Calculated properties

r²SCAN predicts that Ag6CsNa4P4Rb (#10) has an average distance from Rb to its 18 nearest neighbors of 3.682 Å and an average distance from Cs to its 18 nearest neighbors of 3.702 Å.